formula & space group & system & method & remark & result & experiment \\
\hline
free pair of neutral lithium and molybdenum atoms & - & lowest electronic state found, relative to the separated-atom limit & scalar-relativistic Hartree-Fock & not checked against measurements & energy relative to the separated atoms at R = 0.8 Å 70.43 eV; energy relative to the separated atoms at R = 0.9 Å 46.13 eV; energy relative to the separated atoms at R = 1 Å 30.70 eV; energy relative to the separated atoms at R = 1.1 Å 21.02 eV; energy relative to the separated atoms at R = 1.2 Å 14.92 eV; energy relative to the separated atoms at R = 1.3 Å 11.19 eV & - \\
layered hexagonal (held flat) GaN with Zn on 8.33% of the cation sites and Nb on 4.17% of the cation sites & - & stress-free, one quasi-random Ga42Zn4Nb2N48 cell & r²SCAN & not checked against measurements & relative energy with respect to the wurtzite phase 418.6 meV per formula unit & - \\
Si(111) covered with adsorbed hydrogen & - & reaction SiH3(g) + H* → SiH4(g) (abstraction by a radical) at a surface Si atom, cell area 1.15 nm² & r²SCAN+rVV10 & this method missed its lab check on barriers; no saddle was found & activation barrier (from the start of the path) 0.00 eV; overall ΔE‡ including the desorption step (greatest rise from any state to any that follows it) 0.14 eV & - \\
second transition state in the aqueous oxidation of the Si-Si bond of SiH2(OH)-SiH2F (a cluster model of silicon) by HO2⁻ & - & 3 further explicit waters, etchant at 1 mol/L, multistep oxidation; at this point: Si-O forms, Si-Si breaks, O-O breaks and 3 H transfers & ωB97M-V/SMD//B3LYP-D4 & - & Wiberg index of the scissile Si–Si bond to the leaving group 0.74; net atomic charge of the silicon centre from intrinsic atomic orbitals 0.75 e; IAO atomic charge on the departing Si atom 1.01 e; bond order (Wiberg) of the nascent Si–O bond 0.11 & - \\
slab model of the orthorhombic Pca21 HfO2 (001) surface (free-standing, 6 cation layers) & - & 1 N on O sites at the positive face and as many added H⁺ at the negative face per 26 Å² cell, polar c axis & one-shot HSE06 on r²SCAN+rVV10 orbitals and geometries & not checked against measurements; rough, as the bare film leaves this phase & total-energy change from the pristine slab per charge pair introduced at the surfaces, with NH3 as reactant and H2O as product (negative = exothermic) 3.108 eV & - \\
Al/Ni-terminated NiAl(110) with adsorbed Al(CH3)2Cl & - & - & rev-vdW-DF2 & this method missed its lab check & adsorption energy (negative values indicate binding) -1.16 eV; ΔE_form (ref. Al(s), CH4(g), HCl(g), H2(g)) -1.01 eV & - \\
gaseous GaEt2⁻ & - & singlet, anion of: diethylgallium & ωB97X-D3(BJ) & - & distance from central Ga to ligand C 2.088 angstrom; angle between two Ga–C bonds 95 degrees & - \\
SiCl2/TiSi2(021) adsorption system (C49 phase, Si outermost layer, axes ordered a < c < b) & - & - & optB88-vdW//rev-vdW-DF2 & the same calculation in rev-vdW-DF2 missed its lab check on binding energies & harmonic free energy of adsorption at 10 Pa and 200 °C -0.77 eV; harmonic free energy of adsorption at 10 Pa and 300 °C -0.52 eV; harmonic free energy of adsorption at 10 Pa and 400 °C -0.26 eV & - \\
aqueous cleavage of the Si-H bond of SiH(SiH3)2-H (a cluster model of silicon) by HF with acetic acid & - & 3 additional explicit water molecules, 1 M preassociated etchant, associative pathway & ωB97M-V/C-PCM//B3LYP-D4 & this method missed its lab check; the change with temperature is unreliable & log10 of the reaction rate per bond in 1/s from the Eyring equation at 80 °C with the preassociated etchant complex at 1 M -3.8 & - \\
OH-terminated amorphous SiO2 (4.1 OH nm⁻²) & - & dichlorodimethylsilane adsorbed, surface cell area 1.45 nm² & transition-state theory on HSE06-D3(BJ)//r²SCAN+rVV10 & not checked against measurements; one patch of a glass that a learned potential made; the slab has a lower form & kB T² d ln k_des/dT for molecular desorption at 250 °C 0.82 eV; log10 of the molecular desorption rate constant in s⁻¹ at 150 °C 6.5; log10 of the molecular desorption rate constant in s⁻¹ at 250 °C 8.4; log10 of the molecular desorption rate constant in s⁻¹ at 350 °C 9.6; log10 of the molecular desorption rate constant in s⁻¹ at 450 °C 10.5 & - \\
the aqueous cleavage of the Si-O bond of Si(CH3)3-OH (a cluster model of a low-k organosilicate) by HF with H3O⁺ & - & 3 further explicit waters, etchant at 1 mol/L, its parts already together, direct path with no adduct & ωB97M-V/C-PCM//B3LYP-D4 & this method missed its lab check; the change with temperature is unreliable & log10 of the reaction rate per bond in 1/s from the Eyring equation at 80 °C with the preassociated etchant complex at 1 M 3.5 & - \\
ZnInGaO4 & R3m & B on O's site, on the 3a site with 3 Ga neighbours at a mean 1.91 Å, in the growth that favours it most, with chemical potentials relative to the elements of -2.19 eV for B and -3.07 eV for O & r²SCAN with HSE06 band edges & a lower state may be missing; not checked against measurements & formation energy E_f of the defect with charge +3 for a Fermi level at the top of the valence band -3.49 eV; defect formation energy E^f for a mid-gap Fermi level 1.05 eV & - \\
OH-terminated amorphous Ta2O5 (4.7 OH nm⁻²) & - & reaction [C2H3O2]* + HfCl4 → Cl* + [C2H3O2]HfCl3* at a full inhibitor layer of acetic acid (bound by AcOH + OH* → C2H3O2* + H2O; 3.9 per nm²), less one molecule per cell,, surface cell area 1.27 nm² & optB88-vdW//r²SCAN+rVV10 & not checked against measurements; from a constrained structure, not a true saddle; one patch of a glass that a learned potential made; the slab has a lower form & apparent barrier (transition state vs. separated reactants) -1.78 eV; activation barrier from the adsorbed state 0.21 eV & - \\
gaseous SbCl2(OMe) & - & name: dichloro(methoxo)antimony & r²SCAN-D4//ωB97X-D3(BJ) & not checked against measurements & first vertical ionization energy 10.14 eV; adiabatic IE 9.62 eV; adiabatic electron affinity (AEA) 1.52 eV; vertical photodetachment energy of the anion 3.14 eV & - \\
CoSi2 & Fm-3m, cubic & free-standing 0.75 nm thick (110) film, slab of 4 atomic layers, ordered H adlayer (5 atoms/nm²) on the top surface & PBEsol on rescaled r²SCAN geometries & this method missed its lab check on elements' work functions & mean work function φ (upper and lower surfaces) 4.99 eV & - \\
hydroxylated monoclinic ZrO2 (-111) surface with a bridging OH density of 4.5 nm⁻² & - & reaction Hf(MeCp)2Me(OMe) → Hf(MeCp)2(OMe)* + Me* (Hf(MeCp)2Me(OMe) = methoxo(methyl)bis(methylcyclopentadienyl)hafnium), surface cell area 1.33 nm² & r²SCAN+rVV10 & - & dTS(Hf–O) of the bond formed in the reaction 2.09 angstrom; dTS(C–Zr) of the bond formed in the reaction 2.64 angstrom; Hf–C separation at the saddle point for the bond that breaks 3.02 angstrom; lower bound on ν_imag of the transition state 441 cm-1 & - \\
Ge & Fd-3m, cubic & ordered alloy with Sn on 1 of 8 Ge sites, Ge7Sn (P-43m), uncharged cell, stretched in the [111] direction with all other strains free to relax & r²SCAN & not checked against measurements; earlier instabilities weren't tested & ideal tensile strength σ_ideal at the first Cauchy stress maximum 12.9 GPa; engineering tensile strain at peak stress 17.5 %; relative change in ideal tensile strength (ITS) compared with the undoped material -11.1 % & - \\
OH-terminated amorphous Al2O3 (7.2 OH nm⁻²) & - & reaction O-[C4H12NSi]* + WF6 → O-WF5* + [C4H12NSi]F at a full inhibitor layer of bis(dimethylamino)dimethylsilane (bound by SiMe2(NMe2)2 + H* → SiC4H12N* + C2H7N; 1.8 per nm²), surface cell area 1.11 nm² & HSE06-D3(BJ)//r²SCAN+rVV10 & not checked against measurements; one patch of a glass that a learned potential made; the slab has a lower form & E(adsorbed products) − E(separated reactants) -1.23 eV; reaction energy including product desorption, relative to the separated reactants -0.64 eV & - \\
Si-O bond breaking by HF(aq) plus H3O⁺(aq) in SiO2 modeled as a Si(OSiH3)(OH)F-OSiH3 cluster & - & 3 additional explicit water molecules, 1 M preassociated etchant, associative pathway & ωB97M-V/SMD//B3LYP-D4 & this method missed its lab check & ΔGPC relative to isolated reactants (T = 25 °C) 23.6 kJ mol⁻¹ & - \\
Sc3SnB & Pm-3m, cubic & - & r²SCAN + Boltzmann transport with electron-phonon scattering & this method missed its lab check & phonon-limited electrical resistivity at 295 K 56.5 micro-ohm cm; EMFP at 295 K (ρλ product / phonon-limited resistivity) 10.4 nm & - \\
In2O3 in the amorphous state & - & In atom (neighbours O at 2.07, 2.19, 2.25, 2.26 and 2.59 Å; H at 1.84 Å; nearest metal In at 3.23 Å; 1.84 Å from the defect) at an O vacancy holding two H (charge 0; as two H on metals; the missing O was bonded to 4 In; nearest metals In at 2.0 Å, In at 2.1 Å, In at 2.9 Å, In at 3.2 Å and In at 3.6 Å) & LAK ΔSCF on r²SCAN geometries & not checked against measurements; a learned potential made the glass; the structure isn't a minimum in HSE06 & ΔBE(In 3d) relative to the In mean in the defect-free film 0.37 eV & - \\
hcp Ru asymmetric 86° GB (8 -9 1 5)/(4 -3 -1 -15) with interstitial O & - & site ranked 27 of 143 by stability with a machine-learned interatomic potential (1 = most stable), 0.97 solute atoms/nm² & r²SCAN + Landauer transport & this method missed its lab check on pure metals' clean boundaries & solute contribution to the specific grain boundary resistance 0.006 fΩ m²; resistance–area product (RA) 0.820 fΩ m²; 1 − T̄ for electrons incident from the (8 -9 1 5) grain (T̄ = mean transmission probability) 54.4 %; 1 − T̄ for electrons incident from the (4 -3 -1 -15) grain (T̄ = mean transmission probability) 60.3 %; Landauer conductance divided by cross-sectional area 0.6994 ×10¹⁵ S/m² & - \\
reaction of Si(OH)3-Cl with F⁻ in water that breaks the Si–Cl bond & - & microsolvated by 3 extra waters, 1 mol/L etchant, associative route & PBE0-D3(BJ)/SMD//B3LYP-D4 & this method missed its lab check & Gibbs free energy barrier at 25 °C (largest rise from the reactants or any preceding minimum) 30.2 kJ mol⁻¹; log10 of the Eyring rate constant per bond (s⁻¹) at 25 °C and 1 M etchant 7.5 & - \\
vacancy-compensated antipolar Pbca-Hf0.5Zr0.5O2 (6.25 cation% La, 6.25 cation% Y, 3.12% of O sites vacant) & - & σ = 0, single SQS configuration, Hf14Zr14La2Y2O62 & r²SCAN+rVV10 & not checked against measurements & smallest pseudocubic lattice constant 5.067 angstrom; bpc (apc ≤ bpc ≤ cpc) 5.146 angstrom; maximum pseudocubic lattice parameter 5.272 angstrom & - \\
rock-salt SnP & Fm-3m, cubic & - & HSE06 & not checked against measurements & SF, summed over both spins 33.2 Å⁻²; average Fermi velocity 15.7 ×10⁵ m/s; electronic density of states at the Fermi energy, N(EF) 0.283 states/(eV atom) & - \\
the gas-phase protolysis WOCl4 + HI → WOCl3I + HCl & - & - & ωB97M-V//ωB97X-D3(BJ) & this method missed its lab check on transition metals' reaction enthalpies & ΔHr(T = 298 K) 12.1 kJ mol⁻¹; ΔrG(100 °C, 1 bar) 8.3 kJ mol⁻¹; ΔrG(200 °C, 1 bar) 7.5 kJ mol⁻¹; ΔrG(300 °C, 1 bar) 6.6 kJ mol⁻¹; ΔrG(400 °C, 1 bar) 5.8 kJ mol⁻¹ & - \\
P42/nmc-phase Hf0.5Zr0.5O2 whose cation sites are 3.12% Ba and whose O sites are 1.56% vacant, the vacancies compensating the dopant & - & coherent with the (111) plane of the polar phase at +3% biaxial strain, in its own most stable orientation, one SQS supercell (Zr16Hf15BaO63) & r²SCAN & the same calculation in r2SCAN+rVV10 missed its lab check; the tetragonal cell is distorted, and is tetragonal only on average & direction-averaged clamped-strain static permittivity 29.2; static κ normal to the film at fixed strain, fourfold axis about 55° off the film normal 25.0; smallest eigenvalue of the static εr tensor at zero strain change 24.6; ε2^S (static, ε1^S ≤ ε2^S ≤ ε3^S, principal values) 26.9; ε_max^S (static, largest principal value) 35.9 & - \\
amorphous oxide of In and Zn in the atomic ratio 1:3 & - & O atom (neighbours Zn at 1.93 Å (which has 4 O), Zn at 1.94 Å (4 O), Zn at 1.97 Å (4 O), Zn at 1.97 Å (4 O); 2.82 Å from the defect) at an O vacancy (charge 0; the missing O was bonded to 1 In and 3 Zn; nearest metals Zn at 1.7 Å, In at 1.9 Å, Zn at 2.1 Å, Zn at 2.4 Å and Zn at 3.2 Å) & r²SCAN with half a core hole & such values missed their lab check; a learned potential made the glass; it may ionize in a larger cell & O K-edge XANES onset shift (same atom, with defect minus without) -0.36 eV; O K-edge XANES centroid shift (same atom, with defect minus without) -0.02 eV & - \\
gas-phase dissociative electron attachment e⁻ + SiMeBr → SiBr⁻ + CH3 & - & - & PBE0-D3(BJ)//ωB97X-D3(BJ) & not checked against measurements & minimum energy thermochemically required for the reaction at 0 K 1.59 eV & - \\
a shorted capacitor of polar (Pca21) HfO2 (111) between Ru(0001) electrodes & - & 6 cation planes thick, hcp Ru strained to fit the film, abrupt single-domain model, polarization counted from cubic fluorite, polarized from bottom to top, with one O vacancy in the outermost layer at the top interface, one per 45 Å², neutral cell & PBEsol on r²SCAN+rVV10 geometries & not checked against measurements & ΔE_vac (ref. O2, 0 K, uncorrected) 3.83 eV & - \\
stack of α-In2Se3-type Ga2Se3 (fourfold side down), α-In2Se3-type Ga2Se3 (fourfold side down) and α-In2Se3-type Ga2Se3 (fourfold side up) (bottom to top) in AbBcA BcCaB CbAaC stacking & - & site order: bottom to top, uppercase = anion & LDA & not checked against measurements; rough, as the gap is nearly or fully closed & VB edge position relative to E_vac on the upper side -4.862 eV; CB edge position vs. top vacuum level -4.797 eV & - \\
PtSi & Pnma, orthorhombic & (101) face, outer planes as cut: Si/Si/Si/Pt at depths of 0.0/0.8/1.5/1.6 Å, axes: 5.7 × 3.6 × 6.0 Å & optB88-vdW//rev-vdW-DF2 & not checked against measurements & work function 4.62 eV & PtSi (Pnma): work function = 5.4 eV (300 K) \\